When the dissociation of adsorbed MoO2Cl2 into adsorbed MoO2Cl and Cl on NH-precovered Mo(110) (10.7 NH per nm²) (surface cell area 1.12 nm²) is calculated with harmonic transition-state theory on optB88-vdW//rev-vdW-DF2 (remark: the same calculation in rev-vdW-DF2 missed its lab check on clean surfaces' barriers; the layer rearranges into a higher form than its reference, and a lower one may exist; only an estimate, as no saddle converged; may be too fast, as any rise to the separated fragments isn't counted), the log10 of the forward rate constant in s⁻¹ (200 °C) is 4.1, the log10 of the forward rate constant in s⁻¹ (300 °C) is 5.7, the log10 of the forward rate constant in s⁻¹ (400 °C) is 6.9 and the log10 of the reaction probability per collision from the gas (300 °C, if the layer doesn't block it) is 0.0. We ran harmonic transition-state theory on r²SCAN+rVV10//rev-vdW-DF2 on the elementary step Ta(NH)Cl4* → TaNCl4* + H* on the N-terminated (10-11) surface of ε-phase TaN (remark: the same calculation in rev-vdW-DF2 missed its lab check on barriers; a bond is so stretched that an adsorbate may be little more than its pieces; the barrier may be far too high, as the path may not begin at the reactant's lowest pose) and found that its log10 of the forward rate constant in s⁻¹ (200 °C) is -7.6, its log10 of the forward rate constant in s⁻¹ (300 °C) is -4.1 and its log10 of the forward rate constant in s⁻¹ (400 °C) is -1.7. We ran harmonic transition-state theory on RPBE//rev-vdW-DF2 on the reaction TiCl4* + H* → TiCl3* + HCl* on Si/Ti-terminated C54-TiSi2(131) (axes a < b < c) (remark: only an estimate, as no saddle converged; a reactant or product has no intact minimum) and found that its log10 of the forward rate constant in s⁻¹ (200 °C, per site at unit coverages) is 5.7, its log10 of the forward rate constant in s⁻¹ (300 °C, per site at unit coverages) is 7.1 and its log10 of the forward rate constant in s⁻¹ (400 °C, per site at unit coverages) is 8.1. We ran harmonic transition-state theory on r²SCAN+rVV10//rev-vdW-DF2 on the reaction Ru(chd)(CO)* → Ru(chd)* + CO* on Ru/Si-terminated CsCl-type RuSi(110) (chd: 1,3-cyclohexadiene) (remark: the same calculation in rev-vdW-DF2 missed its lab check on barriers) and found that its log10 of the forward rate constant in s⁻¹ (200 °C) is 5.2, its log10 of the forward rate constant in s⁻¹ (300 °C) is 6.5, its log10 of the forward rate constant in s⁻¹ (400 °C) is 7.4 and its log10 of the backward rate constant in s⁻¹ (300 °C, per site at unit coverages) is 7.2. When the dissociation of MoOI3* into MoI3* and O* on Si-terminated hexagonal MoSi2(10-11) is calculated with harmonic transition-state theory on rev-vdW-DF2 (remark: this method missed its lab check on barriers; the surface itself rearranges; the saddle has no imaginary mode on a rigid slab), the log10 of the forward rate constant in s⁻¹ (200 °C) is 5.6, the log10 of the forward rate constant in s⁻¹ (300 °C) is 6.8, the log10 of the forward rate constant in s⁻¹ (400 °C) is 7.7 and the log10 of the backward rate constant in s⁻¹ (300 °C, per site at unit coverages) is 5.8. We ran harmonic transition-state theory on r²SCAN+rVV10//rev-vdW-DF2 on the SiH3CH2CHCH2* → SiH2CH2CHCH2* + H* step on the Ni-terminated δ-Ni2Si(100) slab (axes b < a < c) (remark: the same calculation in rev-vdW-DF2 missed its lab check on barriers; it probably has a faster way to split) and found that its log10 of the forward rate constant in s⁻¹ (200 °C) is 13.0, its log10 of the forward rate constant in s⁻¹ (300 °C) is 13.1, its log10 of the forward rate constant in s⁻¹ (400 °C) is 13.1, its log10 of the backward rate constant in s⁻¹ (300 °C, per site at unit coverages) is 10.6 and its log10 of the reaction probability per collision from the gas (300 °C) is 0.0. We ran harmonic transition-state theory on RPBE//rev-vdW-DF2 on C2H4(ads) → 2 CH2(ads) on NiSi2(111) with Si termination (remark: the barrier may be too low, as DFT didn't follow the whole path) and found that its log10 of the forward rate constant in s⁻¹ (200 °C) is -5.4, its log10 of the forward rate constant in s⁻¹ (300 °C) is -2.2, its log10 of the forward rate constant in s⁻¹ (400 °C) is 0.1, its log10 of the backward rate constant in s⁻¹ (300 °C, per site at unit coverages) is 6.3 and its log10 of the reaction probability per collision from the gas (300 °C) is -14.6. We ran harmonic transition-state theory on r²SCAN+rVV10//rev-vdW-DF2 on the reaction Ru(chd)(CO)3* → Ru(chd)(CO)2* + CO* on Ru(0001) precovered with 1.3 chd per nm² (1.59 nm² cell, chd: 1,3-cyclohexadiene) (remark: the same calculation in rev-vdW-DF2 missed its lab check on clean surfaces' barriers; the search may have missed a lower arrangement of the layer; may be too fast, as any rise to the separated fragments isn't counted) and found that its log10 of the forward rate constant in s⁻¹ (200 °C) is 7.9, its log10 of the forward rate constant in s⁻¹ (300 °C) is 8.9, its log10 of the forward rate constant in s⁻¹ (400 °C) is 9.7 and its log10 of the reaction probability per collision from the gas (300 °C, if the layer doesn't block it) is 0.0.